Computed values

## AcRhH6 (R-3m, No. 166)
WC results
electron band mass: 0.50 m_e